Calculated properties

CCSD(T)//ωB97X-D3(BJ) predicts that the gas-phase dissociative ionization e⁻ + SeCl(NCO) → Se(NCO)⁺ + Cl + 2 e⁻ (remark: not checked against measurements) has a 0 K thermochemical threshold energy of 11.55 eV.
transition-state theory on optB88-vdW//r²SCAN+rVV10 gives the reaction N-H* + Hf(NMe2)4 → N-Hf(NMe2)3* + HNMe2 (Hf(NMe2)4 = tetrakis(dimethylamido)hafnium) at a full inhibitor layer of butylamine (bound by BuNH2 → C4H11N*; 1.7 per nm²), less one molecule per cell, on amorphous Si3N4 with 4.3 NH2 and 4.3 NH per nm² (1.16 nm² cell, gas at 10 Pa) (remark: not checked against measurements; its edge-sharing tetrahedra may be unusually reactive; one patch of a glass that a learned potential made; the slab has a lower form; with estimated vibrations) a log10 of the net rate per site in s⁻¹ at 150 °C, ignoring competing reactions of 4.1, a log10 of the net rate per site in s⁻¹ at 250 °C, ignoring competing reactions of 4.0 and a log10 of the net rate per site in s⁻¹ at 350 °C, ignoring competing reactions of 3.1.
optB88-vdW//r²SCAN+rVV10 gives tetrakis(dimethylamido)hafnium adsorbed on a full inhibitor layer of bis(dimethylamino)dimethylsilane (bound by SiMe2(NMe2)2 + H* → SiC4H12N* + C2H7N; 2.1 per nm²) on amorphous SiO2 surface bearing 4.1 OH groups per nm² (surface cell area 1.45 nm²) (remark: not checked against measurements; one patch of a glass that a learned potential made; the slab has a lower form) an energy of molecular adsorption, with negative values meaning bound of -0.99 eV.
r²SCAN ΔSCF on r²SCAN+rVV10 geometries gives a C atom (bonded to 3 H and Al, and to Ta of the surface; one of 2 alike) of intact adsorbed AlMe3 on bare, distorted (100) surface of cubic TaN (at a coverage of 0.65/nm²) (remark: its lab check passed, but had no case like this; the thin slab distorts; the surface is metastable, as it has a lower form; the slab is probably too thin, so it may be 0.4 eV off) a C 1s binding energy (referenced to the Fermi level, calibrated to one measured line) of 284.70 eV.
HSE06 hybrid DFT gives intralayer interstitial Cr in free-standing monolayer MoSe2 (2H phase) a preferred charge state when the Fermi level lies at the middle of the band gap of 0.00 e, a q_max (stable charge states) of 1 e and a lower limit of the stable charge-state range of -1 e.
r²SCAN ΔSCF on r²SCAN+rVV10 geometries gives a surface Ti atom (bonded to 5 N, and to F of the adsorbate; level with the adsorbate-free surface's top heavy atom; one of 4 alike) beside intact adsorbed MoF6 on bare TiN(100) (coverage 0.86 per nm²) (remark: its lab check passed, but had no case like this; its calibration, in a metal, may not carry over) a Ti 2p3/2 binding energy (referenced to the Fermi level, calibrated to one measured line) of 454.97 eV.
HSE06 hybrid DFT predicts that the Co_{i} defect in B4 OZn (remark: a lower state may be missing; a further charge may be stable; this method missed its lab check) has a highest thermodynamically stable charge state of 2 e and a lower limit of the stable charge states of 0.00 e.
binary-encounter-Bethe (BEB) theory on Hartree-Fock orbitals with an ωB97M-V threshold predicts that gaseous SiH3(NMe2) (name: (dimethylamino)silane) (remark: not checked against measurements) has a maximum total EI cross section of 11.9 Å² and an electron energy E_max at peak ionization cross section of 72 eV.
ωB97M-V//r²SCAN+rVV10 predicts that Hf(OEt)4 adsorbed on amorphous Al2O3 with 7.2 OH per nm² (intact molecule, surface coverage 0.45 nm^-2) (remark: not checked against measurements; one small patch, and a learned potential made the glass; counts from the monomer, though the vapour can be largely dimers; the surface is metastable, as it has a lower form; a bond of the surface opens) has an adsorption energy, negative when adsorption is favourable of -2.95 eV.
r2SCAN meta-GGA gives MoSi2 (C11b structure) with Si replaced by Mg at the (112)[1-10] STGB (boundary loaded with 1.22 solute atoms per nm²) (remark: not checked against measurements) a segregation energy from the same sort of site in bulk MoSi2 (negative if bound) at the most stable site of -0.50 eV.
RPBE//rev-vdW-DF2 gives atomic H adsorbed on Si-terminated C54-TiSi2(111) precovered with 10.3 Cl per nm² (1.36 nm² cell) (remark: the same calculation in rev-vdW-DF2 missed its lab check on clean surfaces; the surface itself rearranges; the layer rearranges into a lower form than its reference; an adsorbed state may be short-lived; the layer has a lower arrangement that the search missed; may include a further rebuilding of the surface) a formation energy relative to H2(g) of -0.10 eV and a change in adsorption energy relative to the clean surface (positive = weaker binding) of 0.02 eV.
PBEsol on r²SCAN+rVV10 geometries gives a proton bound to O at the 180° domain wall on (100) in polar orthorhombic (Pca21) HfO2 (with the tetragonal pattern reversed and the polar layers in register, charge +1, defect at (0.25, 0.75, 0.25) of the non-polar parent's cell, 3-fold O site, one defect per 51 Å² of wall, wall moving with oxygen crossing the cation plane) (remark: not checked against measurements; uncorrected for its images' field, which can attract the wall) a ΔE‡ of the domain-wall step through the defect, easier direction of 0.007 eV, an energy barrier for the domain wall to step through the defect in the harder direction of 0.204 eV, an overall energy barrier for the domain wall to pass the defect, easier direction of 0.447 eV and an overall energy barrier for the domain wall to pass the defect, harder direction of 0.457 eV.
transition-state theory on r²SCAN+rVV10 gives the reaction Ru(tmm)(CO)3 → Ru(tmm)(CO)2* + CO (Ru(tmm)(CO)3 = tricarbonyl(trimethylenemethane)ruthenium) at a full inhibitor layer of aniline (bound by aniline + OH* → C6H6N* + H2O; 2.3 per nm²) on hydroxylated monoclinic ZrO2(-111), with 4.5 bridging OH per nm² (1.33 nm² cell, gas at 10 Pa) (remark: not checked against measurements; other bonds change too; with estimated vibrations) a log10 of the net rate per site in s⁻¹ at 150 °C, ignoring competing reactions of -16.9, a log10 of the net rate per site in s⁻¹ at 250 °C, ignoring competing reactions of -13.8 and a log10 of the net rate per site in s⁻¹ at 350 °C, ignoring competing reactions of -11.7.
HSE06 on r²SCAN+rVV10 geometries gives rock salt AlN with O on 12.5% of the anion sites and compensating vacancies on 4.17% of the cation sites (stress-free, Al46N42O6 cell) (remark: this method missed its lab check) a calculated Eg (counting any defect levels) of 6.08 eV.
r2SCAN meta-GGA predicts that an In atom (bonded to 5 O; 2.52 Å from the defect) at interstitial H (charge -1; as a hydroxyl; nearest metals In at 2.5 Å, In at 2.7 Å, Ga at 2.9 Å, In at 3.0 Å and Ga at 3.0 Å) in low-density a-InGaZnO4 (ρ = 5.53 g/cm³) (remark: such values missed their lab check, which had only other elements; a learned potential made the glass; it may ionize in a larger cell; metals trap two of the electrons, and in HSE06 such forms are almost never as stable as charge +1; the sign means little, as η is near 1) has a QCC C_Q for In-115 of -216 MHz and a η (EFG) of 0.91.
r²SCAN+rVV10 gives Rh adatom on a free-standing 1T-HfSe2 monolayer containing a single top-layer Se vacancy (remark: this method missed its lab check; may not be converged) a penetration transition-state energy vs. free atom of -4.74 eV, a transition-state energy of through-layer migration, bulk rhodium as reference of 1.05 eV and an energy difference between the penetration transition state and an adatom on the pristine sheet, positive if the transition state is higher of -0.64 eV.
r²SCAN+rVV10 predicts that the H_{Sb} defect in zinc-blende GaSb (space group F-43m) has a Q_Bader(H), q = +2 of -0.38 e, a Q_Bader(H), q = 0 of -0.35 e and a Q_Bader(H), q = -2 of -0.44 e.
ωB97M-V/SMD//B3LYP-D4 predicts that F⁻-induced Ge-Ge bond breaking in GeH2(GeH3)-GeH3 (a germanium cluster model) in water (3 extra explicit H2O, [etchant] = 1 M, direct route, no adduct) (remark: this method missed its lab check; ωB97M-V's barriers for Ge and SiGe are far above those from measured etch rates) has an effective activation Gibbs energy at 25 °C (maximum rise above the lowest preceding minimum, reactants included) of 159.2 kJ mol⁻¹, a base-10 logarithm of the per-bond Eyring rate in s⁻¹ at 25 °C and an etchant concentration of 1 mol L⁻¹ of -15.1 and an Eyring log(k2/M⁻¹ s⁻¹) per bond at 25 °C and infinite dilution of -15.1.
LDA on r²SCAN+rVV10 geometries predicts that a freestanding (011)-oriented HfO2 thin film 8 cation layers thick, cut from the ferroelectric orthorhombic Pca2_1 phase (polar axis c, with 1 × (O²⁻ added on the positive face and O²⁻ taken off on the negative face) per 37 Å² cell) (remark: not checked against measurements; includes the effect of the field from its faces' net charge; it may have no barrier to the lower form; rough, as the bare film leaves this phase; only metastable) has a ΔE per added surface charge pair vs. the bare slab (ΔE < 0 is favorable) of 1.840 eV.
transition-state theory on ωB97M(2)//PBE0-D3(BJ) gives the gas-phase reaction MnCp2 + HF → MnCpF + CpH (remark: not checked against measurements; a ground state's spin is unsure; the reactants first form a complex; the barrier from the reactants' complex may be much higher) a log10 of the pseudo-first-order rate coefficient (s⁻¹) at 200 °C under 100 Pa of the co-reactant of 1.7, a log10 of the pseudo-first-order rate coefficient (s⁻¹) at 300 °C under 100 Pa of the co-reactant of 1.8 and a log10 of the pseudo-first-order rate coefficient (s⁻¹) at 400 °C under 100 Pa of the co-reactant of 1.9.
r2SCAN meta-GGA gives the Sr_{C} defect in cubic diamond (C) (remark: this charge state isn't settled) a nearest-neighbour distance dNN of Sr (neighbour: C), charge -1 of 1.96 Å, a displacement of Sr from the lattice site in charge state -1 of 0.28 Å, a nearest-neighbour distance dNN of Sr (neighbour: C), charge -2 of 2.00 Å and a displacement of Sr from the lattice site in charge state -2 of 0.09 Å.
scalar-relativistic r²SCAN gives an isolated system of one neutral strontium atom and one neutral thallium atom (spin-polarized (unrestricted), lowest state found) a ⟨S²⟩ at 1.4 Å of 0.76, a ⟨S²⟩ at 1.5 Å of 3.76, a ⟨S²⟩ at 1.6 Å of 3.76, a ⟨S²⟩ at 1.8 Å of 3.76, a ⟨S²⟩ at 2 Å of 3.76 and a ⟨S²⟩ at 2.2 Å of 3.76.
ωB97M(2)//PBE0-D3(BJ) gives the gas-phase reaction SbH2(OEt) → SbH3 + MeCHO (remark: not checked against measurements) a 298 K reaction enthalpy of 65.8 kJ mol⁻¹.
CCSD(T)//ωB97X-D3(BJ) gives the gas-phase dissociative ionization e⁻ + CH3CF=CH2 → CH2CFCH2⁺ + H + 2 e⁻ (parent molecule: 2-fluoropropene) a 0 K thermochemical threshold energy of 12.32 eV.
LAK + Boltzmann transport with a constant relaxation time gives LiPd2Tl (space group I4/mmm) (relaxed using the r2SCAN functional) (remark: the same calculation in r2SCAN missed its lab check on Hall coefficients for a constant mean free path; the mean Hall coefficient's sign depends on the scattering that is assumed; so anisotropic that a polycrystal's value can lie far from the mean) an ordinary Hall effect (OHE) coefficient in a weak a-axis magnetic field at 295 K (negative for electrons) of -0.998 ×10⁻¹⁰ m³/C, a RH (ordinary, B → 0, B ∥ c, T = 295 K, negative if electron-like) of 0.707 ×10⁻¹⁰ m³/C and an ordinary Hall coefficient R0 in the weak-field limit at 295 K, averaged over directions (negative for electron-like carriers) of -0.430 ×10⁻¹⁰ m³/C.
LAK on r²SCAN geometries predicts that an O atom (bonded to 3 In and 1 Ga; 3.52 Å from the defect) at an O vacancy (charge 0; the missing O was bonded to 1 In and 2 Ga; nearest metals Ga at 2.0 Å, In at 2.0 Å, Ga at 2.7 Å, Ga at 3.2 Å and In at 3.5 Å) in a-In-Ga-O (cation ratio In:Ga = 3:1) (remark: such values missed their lab check; a learned potential made the glass) has a C_Q (e²qQ/h) of ¹⁷O of -2.39 MHz.
ωB97M-V//ωB97X-D3(BJ) predicts that the gas-phase dissociation GaBr3(OMe2)⁻ (in loosely held pieces) → GaBr2(OMe2) + Br⁻ (remark: not checked against measurements) has a ΔE_diss(0 K) of 1.77 eV.
HSE06 hybrid DFT gives a vacant N site close to the coherent, pseudomorphic Al0.25Ga0.75N/GaN(0001) interface (d = 6.0 Å into Al0.25Ga0.75N from interface 1, (0001) Ga-face of GaN abutting Al0.25Ga0.75N, NN: 1 Al + 3 Ga) (remark: one site in one model; this method missed its lab check) a Fermi contact coupling of 69Ga at the atom carrying the most spin, charge state 0 of 1476.8 MHz.
GGA-PBEsol predicts that C diffusion in bulk hcp Ru (remark: the same calculation in r2SCAN missed its lab check) has an energy difference between substitutional C and the most stable state of C there of 2.12 eV and a relative energy of interstitial C, referenced to the most stable C state there of 0.00 eV.
RPBE on r²SCAN geometries predicts that the generalized stacking fault at half of the 1/6[11-2] displacement on (111) in a random fcc Cu0.917Ga0.083 alloy (before any segregation) (remark: not checked against measurements) has a γ_GSF of 128 mJ/m².
GGA-PBEsol gives rock-salt MgO with 2 Be for Mg in 16 formula units (one quasi-random cell, (001) film at -2% biaxial strain, space group P1) (remark: not checked against measurements) a wavenumber of the lowest-lying optic mode at the Brillouin-zone centre (32-atom cell, no LO–TO splitting) of 193 1/cm and a Gamma-point frequency of the top optical branch (32-atom cell, nonanalytic term omitted) of 816 1/cm.
r2SCAN meta-GGA predicts that Pca2₁ HfO2 with 3.12% Mg on cation sites, compensated by vacancies on 1.56% of O sites ((001) film, -2% biaxial strain, Hf31MgO63 SQS cell, homogeneous polarization switching via Pbcm with O crossing the cation planes) (remark: the same calculation in r2SCAN+rVV10 missed its lab check; real films switch at far lower fields) has an intrinsic coercive field from the maximum slope of the switching path, forward of 20.1 MV/cm and a backward intrinsic coercive field (maximum-slope estimate from the switching path) of 20.7 MV/cm.